## Y3Rh9Sn3B2 in P-62m
r2SCAN meta-GGA results
C11: 285 GPa
C12: 113 GPa
C13: 140 GPa
C33: 247 GPa
C44: 81.3 GPa

## TaV4Mo5 in P4/mmm
r2SCAN meta-GGA results
volume-normalized absorption cross section of a small nanosphere in water (400–700 nm): 10 μm²/μm³
volume-normalized absorption cross section of a small nanosphere in water (700–1350 nm): 4.1 μm²/μm³

## tetragonal Ti4GaGe7 in #119
r2SCAN meta-GGA results
DOS at the Fermi level: 0.21 per eV per atom

## Li2USe3 in Cmmm
r2SCAN meta-GGA results
effective mass of holes in the a direction: 3.6 m_0
hole effective mass along [001]: 6.0 m_0
mh* along b: 13 m_0